Relaxed structures from a DFT study of Cl on Te's site at the Te core of the 30° Shockley partial in ZnTe (F-43m)

They can include metastable forms and reference structures, such as a clean host or a free molecule. Learned potentials proposed many of the starting structures, and made any amorphous part.

The host after the guest has left (288 Te and 288 Zn atoms), relaxed in r2SCAN:
576
Lattice="23.1802 -21.2111 1.0321 21.8721 21.2111 -1.1864 0 0 17.2967" pbc="T T T"
Te 11.875 10.107 -0.569
Zn 14.383 10.981 -0.454
Zn 29.391 11.079 -0.523
Te 29.394 13.7 -0.485
Te 16.928 6.581 -0.392
Zn 19.42 7.469 -0.351
Zn 26.925 7.531 -0.408
Te 19.41 10.124 -0.382
Te 26.909 10.164 -0.428
Zn 21.906 11.017 -0.375
Te 14.413 13.653 -0.445
Te 21.923 13.665 -0.352
Zn 16.926 14.527 -0.367
Zn 24.422 14.569 -0.382
Zn 24.513 3.98 -0.263
Te 24.452 6.621 -0.347
Te 24.465 17.211 -0.308
Zn 19.505 18.086 -0.264
Zn 22.239 0.438 -0.06
Zn 29.673 0.508 -0.066
Te 19.781 -0.457 -0.038
Te 27.245 -0.451 -0.048
Zn 14.738 0.333 0.005
Te 24.944 -3.975 0.127
Zn 19.909 -3.098 0.122
Te 17.44 -3.989 0.192
Zn 27.434 -3.103 0.155
Te 32.582 -3.918 0.281
Te 15.019 -7.53 0.376
Zn 32.565 -6.615 0.373
Zn 12.483 -3.081 0.381
Zn 10.019 -6.615 0.599
Zn 35.121 -3.144 0.65
Te 10.001 -4.01 0.659
Te 40.164 -4.023 0.742
Zn 5.098 -3.084 0.814
Te 35.358 -0.452 0.942
Te 42.818 -0.466 0.903
Te 5.201 -0.437 0.921
Zn 40.36 0.448 0.957
Zn 2.751 0.456 1.023
Te 40.549 3.091 1.177
Zn 5.517 3.975 1.257
Zn 35.69 4.102 1.332
Te 35.676 6.71 1.407
Te 10.687 2.97 1.533
Zn 8.105 7.466 1.459
Zn 33.172 0.735 1.554
Te 33.18 3.293 1.601
Zn 30.653 7.595 1.614
Te 30.652 10.211 1.624
Zn 13.171 3.893 1.706
Te 13.151 6.569 1.666
Te 28.193 6.655 1.749
Te 15.649 10.116 1.719
Zn 25.655 11.047 1.742
Zn 28.158 14.593 1.692
Zn 28.225 4.025 1.825
Te 20.7 6.606 1.822
Zn 15.652 7.449 1.754
Zn 23.184 7.5 1.812
Te 23.166 10.144 1.785
Zn 18.151 10.998 1.776
Te 18.176 13.655 1.796
Te 25.663 13.685 1.77
Zn 20.681 14.546 1.815
Te 18.286 3.068 1.878
Te 25.783 3.09 1.909
Zn 20.763 3.957 1.904
Te 20.734 17.197 1.889
Zn 23.244 18.107 1.867
Zn 11.164 0.295 1.958
Te 23.513 -0.452 2.118
Te 30.972 -0.439 2.124
Zn 18.504 0.425 2.106
Zn 25.971 0.452 2.094
Te 16.057 -0.472 2.181
Te 26.155 -18.104 2.274
Zn 21.183 -17.213 2.307
Te 21.184 -3.98 2.291
Te 28.736 -3.967 2.342
Zn 23.663 -3.097 2.275
Te 21.25 -14.568 2.388
Te 28.752 -14.574 2.392
Zn 23.757 -13.68 2.367
Te 23.776 -11.029 2.396
Zn 26.28 -10.154 2.411
Zn 18.788 -10.14 2.437
Te 18.759 -7.505 2.422
Te 26.272 -7.497 2.382
Zn 21.246 -6.622 2.37
Zn 28.775 -6.635 2.431
Zn 16.174 -3.107 2.353
Zn 31.243 -3.118 2.392
Zn 16.311 -13.652 2.48
Te 31.299 -11.067 2.497
Te 16.296 -11.029 2.521
Zn 13.762 -6.642 2.544
Te 13.721 -4.027 2.516
Zn 33.807 -10.198 2.606
Te 33.823 -7.512 2.559
Zn 11.281 -10.131 2.686
Te 11.268 -7.514 2.736
Zn 36.343 -6.677 2.743
Te 36.393 -4.001 2.814
Zn 8.813 -3.087 2.865
Zn 38.931 -3.135 2.908
Te 6.31 -3.988 2.957
Te 8.868 -0.462 3.108
Te 39.09 -0.47 3.102
Zn 6.447 0.489 3.082
Zn 36.663 0.505 3.127
Zn 44.079 0.45 3.076
Te 1.488 -0.448 3.173
Te 6.77 3.119 3.429
Zn 39.354 4.011 3.354
Te 36.847 3.125 3.465
Zn 9.358 3.93 3.591
Te 9.348 6.6 3.647
Zn 34.427 7.587 3.591
Zn 31.884 4.136 3.782
Te 31.924 6.738 3.759
Zn 11.871 7.438 3.806
Te 11.88 10.122 3.758
Zn 29.393 11.082 3.801
Te 29.396 13.706 3.84
Te 14.508 3.048 3.93
Te 16.933 6.594 3.936
Zn 26.927 7.534 3.916
Te 19.413 10.13 3.943
Te 26.911 10.168 3.896
Zn 14.388 10.989 3.873
Zn 21.91 11.021 3.95
Te 14.415 13.659 3.88
Zn 24.425 14.572 3.942
Te 29.489 3.127 3.993
Zn 16.995 3.937 4.021
Te 24.454 6.623 3.977
Zn 19.427 7.477 3.976
Te 21.926 13.669 3.972
Zn 16.929 14.53 3.959
Te 24.468 17.216 4.016
Te 22.049 3.08 4.084
Zn 24.515 3.982 4.061
Zn 19.506 18.088 4.06
Te 12.371 -0.498 4.283
Te 19.782 -0.457 4.282
Te 27.246 -0.451 4.278
Zn 14.804 0.423 4.338
Zn 22.24 0.439 4.262
Zn 29.674 0.509 4.259
Zn 24.92 -17.214 4.439
Zn 19.912 -3.098 4.444
Te 22.402 -18.112 4.458
Te 24.994 -14.562 4.524
Te 22.508 -7.502 4.536
Zn 25.001 -6.628 4.536
Te 17.444 -3.991 4.514
Te 24.945 -3.975 4.452
Zn 27.434 -3.103 4.48
Te 17.523 -14.566 4.627
Zn 20.024 -13.674 4.56
Zn 27.511 -13.689 4.551
Te 20.03 -11.033 4.593
Te 27.536 -11.028 4.578
Zn 30.051 -10.169 4.646
Zn 22.527 -10.149 4.559
Te 30.057 -7.493 4.609
Zn 17.499 -6.624 4.587
Te 32.582 -3.917 4.605
Zn 15.043 -10.149 4.693
Te 15.021 -7.529 4.691
Zn 32.565 -6.614 4.697
Zn 12.473 -3.103 4.678
Te 12.54 -11.008 4.827
Zn 10.026 -6.629 4.924
Te 10.008 -4.012 5.008
Zn 35.121 -3.143 4.973
Te 40.165 -4.021 5.067
Zn 5.101 -3.08 5.138
Te 42.818 -0.464 5.225
Te 5.199 -0.428 5.249
Te 35.359 -0.452 5.266
Zn 40.36 0.448 5.281
Zn 2.743 0.462 5.346
Zn 10.124 0.362 5.394
Te 40.549 3.091 5.501
Zn 5.509 3.987 5.589
Zn 35.69 4.102 5.655
Te 35.677 6.709 5.73
Te 10.575 3.012 5.777
Zn 8.096 7.484 5.798
Zn 33.172 0.735 5.878
Te 33.181 3.293 5.925
Zn 30.653 7.594 5.937
Te 30.652 10.211 5.948
Zn 13.138 3.825 6.038
Te 13.126 6.526 5.991
Te 15.64 10.101 6.044
Zn 28.156 14.591 6.019
Zn 28.225 4.025 6.149
Te 20.701 6.606 6.147
Te 28.193 6.655 6.073
Zn 15.628 7.428 6.081
Zn 23.186 7.5 6.138
Te 23.165 10.144 6.11
Zn 18.143 10.989 6.101
Zn 25.655 11.046 6.066
Te 18.172 13.649 6.12
Te 25.662 13.684 6.094
Zn 20.678 14.543 6.14
Te 18.291 3.067 6.208
Te 25.783 3.089 6.234
Zn 20.768 3.958 6.232
Te 20.732 17.195 6.213
Zn 23.242 18.106 6.192
Te 23.51 -0.452 6.442
Te 30.973 -0.439 6.448
Zn 18.504 0.421 6.426
Zn 25.969 0.452 6.419
Te 16.056 -0.465 6.511
Te 26.151 -18.1 6.597
Zn 21.184 -17.212 6.63
Te 21.183 -3.979 6.615
Zn 23.662 -3.098 6.599
Te 21.251 -14.568 6.712
Te 28.748 -14.566 6.72
Zn 23.758 -13.68 6.691
Te 23.777 -11.029 6.72
Zn 26.281 -10.155 6.736
Te 18.759 -7.505 6.746
Te 26.273 -7.497 6.707
Zn 21.245 -6.622 6.694
Te 28.737 -3.967 6.667
Zn 16.163 -3.107 6.664
Zn 31.244 -3.118 6.716
Zn 16.311 -13.65 6.803
Te 31.297 -11.054 6.826
Te 16.295 -11.027 6.842
Zn 18.788 -10.14 6.761
Zn 28.776 -6.635 6.756
Te 13.714 -4.024 6.834
Zn 33.807 -10.192 6.933
Te 33.823 -7.507 6.885
Zn 13.768 -6.635 6.855
Zn 11.282 -10.134 7.009
Te 11.274 -7.517 7.06
Zn 36.343 -6.675 7.068
Te 36.393 -4 7.139
Zn 8.808 -3.087 7.215
Zn 38.93 -3.133 7.232
Te 6.306 -3.989 7.283
Te 39.088 -0.469 7.426
Zn 6.423 0.454 7.441
Zn 44.075 0.451 7.399
Te 8.843 -0.467 7.5
Te 1.484 -0.449 7.496
Zn 36.662 0.506 7.452
Zn 39.354 4.012 7.678
Te 6.737 3.099 7.76
Te 36.846 3.125 7.79
Zn 9.31 3.903 7.917
Zn 34.428 7.584 7.914
Te 9.339 6.583 7.972
Zn 31.884 4.135 8.106
Te 31.924 6.737 8.083
Zn 11.862 7.428 8.128
Te 11.877 10.113 8.081
Zn 29.391 11.076 8.125
Zn 26.925 7.531 8.24
Te 26.908 10.164 8.221
Zn 14.384 10.983 8.196
Te 14.413 13.654 8.204
Te 29.393 13.698 8.164
Te 14.485 3.005 8.252
Te 29.489 3.125 8.317
Zn 16.966 3.919 8.34
Te 16.922 6.579 8.258
Te 24.452 6.62 8.302
Zn 19.417 7.468 8.299
Te 19.407 10.122 8.267
Zn 21.904 11.016 8.273
Te 21.921 13.664 8.297
Zn 16.926 14.527 8.282
Zn 24.42 14.566 8.268
Te 24.461 17.209 8.34
Te 12.38 -0.606 8.443
Te 22.049 3.078 8.41
Zn 24.514 3.98 8.387
Zn 19.503 18.087 8.383
Te 19.775 -0.457 8.608
Te 27.245 -0.453 8.601
Zn 22.235 0.437 8.587
Zn 29.674 0.507 8.583
Zn 14.738 0.357 8.691
Te 22.4 -18.112 8.783
Zn 24.918 -17.213 8.767
Te 24.992 -14.562 8.85
Te 17.436 -3.988 8.832
Te 24.945 -3.976 8.776
Zn 19.906 -3.099 8.767
Zn 27.434 -3.105 8.805
Zn 20.024 -13.674 8.884
Zn 27.509 -13.687 8.883
Te 20.03 -11.033 8.917
Te 27.536 -11.027 8.905
Zn 22.527 -10.15 8.884
Te 22.507 -7.503 8.86
Te 30.056 -7.49 8.936
Zn 17.495 -6.621 8.909
Zn 25.001 -6.629 8.861
Te 32.582 -3.916 8.93
Te 17.523 -14.565 8.95
Zn 30.049 -10.165 8.978
Zn 15.042 -10.147 9.015
Te 15.018 -7.527 9.009
Zn 32.565 -6.613 9.024
Te 12.541 -11.012 9.149
Zn 12.5 -3.096 9.066
Zn 10.022 -6.64 9.249
Te 10.021 -4.03 9.334
Zn 35.121 -3.142 9.299
Te 40.163 -4.023 9.39
Zn 5.093 -3.091 9.469
Te 42.814 -0.465 9.548
Te 35.359 -0.451 9.591
Te 5.167 -0.441 9.591
Zn 40.357 0.449 9.604
Zn 10.354 0.347 9.738
Zn 2.72 0.462 9.68
Te 40.548 3.092 9.826
Zn 5.502 3.98 9.928
Zn 35.69 4.102 9.98
Te 10.592 3.016 10.087
Te 35.676 6.71 10.055
Zn 8.097 7.473 10.127
Zn 33.172 0.735 10.203
Te 33.18 3.292 10.249
Te 13.128 6.531 10.313
Zn 30.652 7.591 10.261
Te 30.651 10.206 10.272
Zn 28.156 14.586 10.344
Zn 13.142 3.837 10.353
Te 28.192 6.652 10.398
Zn 15.63 7.428 10.405
Te 15.64 10.099 10.368
Te 23.162 10.14 10.434
Zn 18.142 10.987 10.425
Zn 25.652 11.043 10.391
Te 18.17 13.647 10.444
Te 25.66 13.68 10.418
Te 18.28 3.061 10.527
Zn 28.225 4.023 10.474
Te 20.695 6.602 10.47
Zn 23.181 7.496 10.461
Zn 20.675 14.541 10.464
Te 20.726 17.192 10.536
Zn 23.235 18.102 10.516
Te 25.783 3.087 10.558
Zn 20.758 3.953 10.554
Zn 25.969 0.45 10.741
Te 16.049 -0.477 10.847
Te 23.511 -0.453 10.764
Te 30.972 -0.44 10.773
Zn 18.491 0.415 10.754
Te 26.142 -18.101 10.926
Te 21.18 -3.98 10.937
Zn 23.659 -3.099 10.922
Zn 21.183 -17.211 10.957
Te 21.25 -14.567 11.037
Te 28.747 -14.572 11.048
Zn 23.758 -13.68 11.019
Te 23.776 -11.03 11.046
Te 26.272 -7.498 11.033
Zn 21.242 -6.622 11.018
Te 28.736 -3.969 10.993
Zn 16.169 -3.112 10.996
Zn 31.243 -3.119 11.041
Zn 16.31 -13.649 11.126
Zn 26.281 -10.156 11.064
Zn 18.786 -10.14 11.084
Te 18.756 -7.505 11.068
Zn 28.775 -6.638 11.085
Te 31.297 -11.062 11.152
Te 16.293 -11.026 11.166
Te 33.822 -7.512 11.209
Zn 13.771 -6.655 11.188
Te 13.731 -4.052 11.186
Zn 33.807 -10.199 11.258
Zn 11.282 -10.143 11.332
Te 11.275 -7.53 11.382
Zn 36.342 -6.678 11.392
Te 36.393 -4.002 11.463
Zn 8.813 -3.094 11.526
Te 6.308 -3.996 11.607
Zn 38.93 -3.135 11.557
Te 8.874 -0.47 11.747
Zn 44.064 0.451 11.725
Te 1.468 -0.453 11.826
Te 39.089 -0.47 11.751
Zn 6.45 0.439 11.753
Zn 36.663 0.505 11.777
Zn 39.353 4.013 12.003
Te 6.748 3.087 12.084
Te 36.846 3.125 12.114
Zn 9.326 3.882 12.245
Zn 34.427 7.584 12.24
Te 9.344 6.567 12.297
Zn 31.884 4.134 12.431
Te 31.923 6.736 12.408
Te 11.876 10.108 12.406
Zn 29.388 11.072 12.449
Zn 11.864 7.421 12.455
Te 26.906 10.16 12.544
Zn 14.383 10.98 12.52
Te 14.412 13.652 12.528
Te 29.39 13.692 12.489
Te 14.483 3.006 12.573
Te 29.489 3.125 12.642
Te 16.921 6.576 12.582
Te 24.45 6.618 12.625
Zn 19.415 7.465 12.623
Zn 26.924 7.528 12.564
Te 19.406 10.12 12.591
Zn 21.902 11.013 12.597
Te 21.918 13.661 12.62
Zn 16.925 14.526 12.607
Zn 24.417 14.564 12.591
Te 22.046 3.077 12.732
Zn 16.964 3.915 12.662
Zn 24.512 3.978 12.709
Te 24.456 17.205 12.662
Zn 19.503 18.086 12.71
Te 12.365 -0.606 12.816
Te 19.782 -0.46 12.929
Te 27.244 -0.452 12.925
Zn 22.238 0.436 12.909
Zn 29.672 0.507 12.907
Zn 14.723 0.361 13.016
Te 22.398 -18.112 13.109
Zn 24.918 -17.215 13.099
Te 24.942 -3.975 13.1
Zn 19.909 -3.1 13.093
Zn 27.432 -3.104 13.128
Te 24.994 -14.563 13.177
Zn 20.022 -13.673 13.208
Zn 27.513 -13.694 13.214
Te 20.027 -11.032 13.241
Te 27.537 -11.032 13.232
Zn 22.525 -10.149 13.208
Te 22.505 -7.502 13.184
Zn 17.496 -6.626 13.236
Zn 24.998 -6.628 13.184
Te 17.443 -3.994 13.162
Te 17.521 -14.564 13.275
Zn 15.043 -10.154 13.344
Zn 30.054 -10.18 13.309
Te 15.02 -7.536 13.344
Te 30.058 -7.501 13.263
Zn 32.564 -6.616 13.347
Te 32.582 -3.919 13.254
Zn 12.489 -3.104 13.383
Te 12.539 -11.012 13.477
Zn 10.021 -6.65 13.566
Te 10.018 -4.046 13.647
Zn 35.12 -3.144 13.623
Te 40.163 -4.024 13.715
Zn 5.089 -3.096 13.788
Te 5.169 -0.451 13.895
Te 35.358 -0.452 13.915
Te 42.814 -0.466 13.878
Zn 40.357 0.448 13.931
Zn 2.729 0.459 13.994
Zn 10.262 0.291 14.058
Te 40.547 3.091 14.15
Zn 5.525 3.965 14.262
Zn 35.69 4.102 14.304
Te 10.602 2.974 14.41
Te 35.676 6.71 14.38
Zn 33.172 0.735 14.527
Zn 8.115 7.436 14.47
Te 33.18 3.292 14.574
Te 13.128 6.522 14.639
Zn 30.652 7.592 14.586
Te 30.65 10.208 14.597
Zn 13.143 3.822 14.684
Te 28.192 6.653 14.722
Zn 15.628 7.425 14.729
Te 15.64 10.097 14.692
Zn 18.142 10.987 14.749
Zn 25.65 11.039 14.714
Te 25.655 13.675 14.742
Zn 28.148 14.581 14.667
Te 18.283 3.061 14.85
Zn 28.224 4.023 14.798
Te 20.697 6.602 14.793
Zn 23.181 7.495 14.785
Te 23.161 10.138 14.757
Te 18.171 13.647 14.769
Zn 20.677 14.541 14.788
Zn 23.241 18.103 14.841
Te 25.782 3.088 14.882
Zn 20.759 3.953 14.877
Te 20.731 17.193 14.861
Te 23.509 -0.452 15.09
Te 30.972 -0.44 15.096
Zn 18.509 0.418 15.075
Zn 25.968 0.451 15.067
Zn 23.661 -3.097 15.247
Te 16.069 -0.479 15.154
Te 26.155 -18.105 15.252
Zn 21.181 -17.212 15.281
Zn 23.756 -13.68 15.342
Zn 21.242 -6.622 15.343
Te 21.182 -3.979 15.264
Te 28.736 -3.967 15.315
Zn 16.165 -3.113 15.318
Te 21.249 -14.568 15.361
Te 28.755 -14.584 15.375
Te 23.775 -11.029 15.369
Zn 26.279 -10.154 15.386
Zn 18.786 -10.14 15.41
Te 18.756 -7.505 15.396
Te 26.271 -7.497 15.355
Zn 28.774 -6.636 15.405
Zn 31.242 -3.119 15.364
Zn 16.31 -13.65 15.453
Te 31.302 -11.087 15.482
Te 16.293 -11.027 15.495
Te 33.821 -7.515 15.533
Zn 13.767 -6.656 15.517
Te 13.727 -4.051 15.507
Zn 33.804 -10.202 15.581
Zn 11.28 -10.135 15.66
Te 11.269 -7.521 15.712
Zn 36.341 -6.679 15.716
Te 36.392 -4.003 15.787
Zn 8.78 -3.062 15.799
Te 6.294 -4.008 15.928
Zn 38.929 -3.135 15.881
Zn 6.503 0.391 16.035
Te 8.901 -0.502 16.114
Te 39.088 -0.471 16.076
Zn 44.077 0.449 16.051
Zn 36.662 0.505 16.101
Te 1.484 -0.452 16.15
Zn 39.353 4.012 16.327
Te 6.767 3.055 16.414
Te 36.846 3.125 16.439
Zn 9.361 3.782 16.593
Te 9.362 6.505 16.64
Zn 34.427 7.586 16.565
Te 31.923 6.737 16.732
Zn 31.884 4.135 16.755
Zn 11.861 7.42 16.775
Te 14.491 3.004 16.903
Te 29.489 3.126 16.966
Zn 16.966 3.919 16.982
Te 12.344 -0.561 17.141
Te 22.048 3.079 17.056
Te 22.401 -18.113 17.431
Zn 24.92 -17.216 17.416
Te 24.993 -14.564 17.498
Zn 20.023 -13.674 17.533
Zn 27.51 -13.691 17.528
Zn 22.526 -10.149 17.532
Te 22.507 -7.502 17.508
Zn 25 -6.627 17.508
Te 17.522 -14.566 17.599
Te 20.029 -11.033 17.565
Te 27.536 -11.029 17.551
Zn 30.051 -10.171 17.62
Te 30.057 -7.495 17.582
Zn 17.496 -6.621 17.562
Zn 15.043 -10.15 17.671
Te 12.539 -11.009 17.802
